DFT results

Compound; Symmetry; Theory; Remark; Result
LiScSiO4; Pnma; r²SCAN; -; calculated direct gap Eg^dir 5.29 eV
Ni2ZrSi; Fm-3m; PBE; -; "theoretical density 7.18 g cm⁻³; cohesive energy of the solid 5.65 eV atom⁻¹; DOS at the Fermi level 0.52 per eV per atom"
GaAs with 4×10¹⁴ cm⁻³ Si at +0.15% strain; -; VASP (r²SCAN); the next with an even envelope; ΔE to the next level 6.14 meV
(111)-oriented diamond functionalized with a 2:1 mixed monolayer of hydrogen and SH; -; HSE06; -; depth of the valence band maximum below the vacuum level 5.09 eV